Q: What does MS-B86bl give for LiAlO2 in P6_3/mmc (external pressure of 12 GPa)?
A: The electron effective mass is 0.51 m0.

Task: estimate the r2SCAN+D3(BJ) result for CSe2 in P4_2/mnm (external pressure of 3 GPa).
Answer: electron effective mass 0.65 m0

Task: estimate the DFT (r2SCAN) result for Na2AlH5 in P4/mmm (+1.2% isotropic strain within the (110) plane).
Answer: electron effective mass 0.45 m0

Task: estimate the GLLB-SC result for MgCdZn4Se6 in P3m1 (-1.5% uniaxial deformation along [1-100]).
Answer: electron effective mass 0.13 m0

Q: What does DFT-PBEsol give for NaLa2O3H in Immm?
A: The electron effective mass is 0.78 m0.

Task: estimate the HSE06+D3 result for C6H6I2N2O in P-1.
Answer: electron effective mass 2.95 m0

Task: estimate the DFT-PBEsol result for LiHg2InSe2S2 in P-4 (-1% biaxial strain in the (001) plane).
Answer: electron effective mass 0.10 m0

Task: estimate the HSE12 result for ordered MgTe0.2Se0.8 in Immm (remark: doubtful).
Answer: electron effective mass 0.28 m0

Q: What does DFT-PBEsol give for ordered ScIn0.5Ga0.5O3 in R3 (R3 chemical order, 67% hetero-pairs)?
A: The electron effective mass is 0.43 m0.

Q: What does DFT (r2SCAN) give for ordered RbInAs0.75P0.25 in P1?
A: The electron effective mass is 0.22 m0.

Task: estimate the BEEF-vdW result for Rb2MgH4 in I4/mmm.
Answer: electron effective mass 0.48 m0

Q: What does HSE06+D3 give for O2IF in Cc (remark: doubtful)?
A: The electron effective mass is 0.71 m0.

Task: estimate the PBEsol+D3 result for Zn7STe6 in I-4m2.
Answer: electron effective mass 0.09 m0

Q: What does DFT-PBEsol give for K4Au2PBi in Amm2 (+2% strain along [100], no Poisson relaxation)?
A: The electron effective mass is 0.36 m0.

Task: estimate the HISS result for C5H5BrClN in Pca2_1.
Answer: electron effective mass 3.02 m0

Q: What does DFT-PBEsol give for Ga7PAs6 in R3m?
A: The electron effective mass is 0.04 m0.

Q: What does DFT-PBEsol give for C13H11Br2N2Sb in Cm (remark: doubtful)?
A: The electron effective mass is 3.34 m0.

Task: estimate the r2SCAN+D3(BJ) result for ordered BiAlTe1.5S1.5 in Pm.
Answer: electron effective mass 0.26 m0

Task: estimate the DFT-PBEsol result for FrLi3S2 in P-3m1.
Answer: electron effective mass 0.38 m0

Q: What does mTASK give for CFN in Imm2 (external pressure of 1 GPa)?
A: The electron effective mass is 0.94 m0.

Task: estimate the DFT-PBEsol result for Cd3STe2 in Imm2 (-3% biaxial strain in the (001) plane, other dimensions held).
Answer: electron effective mass 0.08 m0

Q: What does TM give for C20H28S4 in P-1?
A: The electron effective mass is 1.35 m0.

Task: estimate the DFT-PBEsol result for K2O in Pnma.
Answer: electron effective mass 0.37 m0

Task: estimate the r2SCAN+rVV10 result for Se2S in P1.
Answer: electron effective mass 0.38 m0

Q: What does DFT (LDA) give for C18H12Cl4 in P-1?
A: The electron effective mass is 0.57 m0.

Task: estimate the optB88-vdW result for Ge3STe2 in Cm.
Answer: electron effective mass 0.21 m0

Task: estimate the r2SCAN+D3(BJ) result for massicot (PbO).
Answer: electron effective mass 0.34 m0

Q: What does DFT-PBEsol give for KAlSe2 in I4/mcm (+2.4% isotropic strain within the (001) plane)?
A: The electron effective mass is 0.22 m0.

Q: What does r2SCAN+D3(BJ) give for Hf2PtS6 in C2/m (external pressure of 6 GPa) (remark: doubtful)?
A: The electron effective mass is 0.41 m0.

Task: estimate the HSE06+D3(BJ) result for C6H8As2 in P2_1/c.
Answer: electron effective mass 0.48 m0

Task: estimate the DFT-PBEsol result for Na4K2I5Cl in C2/m.
Answer: electron effective mass 0.30 m0

Q: What does rVV10 give for C14H4Se12 in P21 (on the lattice of C14H4S12)?
A: The electron effective mass is 2.03 m0.